Simulation summary

Sb2Se3, sheet, +4% biaxial strain in its plane | PBEsol | electron affinity 4.77 eV
In4Se3S, 2D sheet, +2.4% biaxial strain in its plane | PBE (remark: doubtful) | electron affinity 4.80 eV
TiSe2, 2D sheet | HSEsol | electron affinity 5.41 eV
ZrS2, 2D sheet | r²SCAN | electron affinity 5.23 eV
TiPtS2Se2, 2D sheet | PBEsol | electron affinity 5.13 eV
GeSb2Te4, 2D sheet, -1% biaxial strain in its plane | PBE (remark: doubtful) | electron affinity 4.08 eV
Tl2O, 2D sheet, -1.5% biaxial strain in its plane | r²SCAN | electron affinity 3.86 eV
W2SSe3, 2D sheet, +3% uniaxial strain in its plane, at right angles to a shortest lattice vector, other dimensions held | r²SCAN (remark: doubtful) | electron affinity 3.86 eV
Ti2S3Se, sheet | HSE06 (remark: doubtful: this k-mesh is coarse for a metal) | electron affinity 5.43 eV
GaN, 2D sheet | HSE06@PBE | electron affinity 2.81 eV
Mg2SnSe6S, sheet | HSE06 (remark: doubtful) | electron affinity 4.34 eV
MoSeTe, 2D sheet, +1.5% uniaxial strain along a shortest lattice vector | HSE06@PBE (remark: doubtful) | electron affinity 3.15 eV
SnGeBi4Te8, 2D sheet | PBEsol+D3(BJ) (remark: doubtful) | electron affinity 5.03 eV
MoSe2, 2D sheet, -2% biaxial strain in its plane | r²SCAN | electron affinity 3.77 eV
In3GaTe4, 2D sheet | HSE06@PBE | electron affinity 3.94 eV
As4P3Br3, sheet, +1.2% uniaxial strain along a shortest lattice vector | PBE (remark: doubtful) | electron affinity 4.61 eV